formula & space group & system & method & remark & ΔE$_{f}$ [eV] \\
\hline
tetragonal Ti$_{2}$ZnAl & P4/mmm & neutral missing titanium atom ($\mathrm{v_{Ti}}$), 32-atom host supercell, chemical potentials taken from the elemental phases & TM & doubtful: it includes the strain energy of another functional's geometry & 2.29 \\
BiIn$_{3}$Te$_{6}$ & - & neutral missing tellurium atom ($\mathrm{v_{Te}}$) (site 4 of 6) in a sheet, 40-atom host supercell, chemical potentials taken from the elemental phases & r2SCAN & - & 1.34 \\